First-principles data

According to HSE, Ag2Ga2SeS3 (C2) has a calculated least direct gap of 2.03 eV and a calculated band gap with spin-orbit coupling of 2.02 eV.
According to a fit to the RPA's screening (on r2SCAN's bands), perovskite cadmium metastannate has an inverse range of the screening of 1.44 Å⁻¹.